Q: What does r²SCAN+rVV10 give for Cu2HfRuS5 (R3m, #160) (remark: the magnetic order is undecided)?
A: The maximum on-site magnetic moment is 0.12 μB, the μ0M is 0.01 T, the unsigned degree of spin polarisation at EF is 9 % and the ferromagnetic stabilization energy relative to the lowest competing magnetic order is 1 meV per magnetic atom.

Q: What does r²SCAN+rVV10 give for CrIr2O7 (Cmc2_1, #36) (remark: the magnetic order is undecided)?
A: The maximum on-site magnetic moment is 0.64 μB, the μ0M is 0.03 T, the unsigned degree of spin polarisation at EF is 20 % and the ferromagnetic stabilization energy relative to the lowest competing magnetic order is 4 meV per magnetic atom.

Task: estimate the r²SCAN+U result for GaMoO4 (P2_1/c, #14) (remark: the magnetic order is undecided).
Answer: maximum on-site magnetic moment 0.59 μB

Task: estimate the HSE06 result for Ba2La4Al3Ti2WO18 (P1) (remark: the magnetic order is undecided).
Answer: maximum on-site magnetic moment 0.94 μB, μ0M 0.00 T and ferromagnetic stabilization energy relative to the lowest competing magnetic order -69 meV per magnetic atom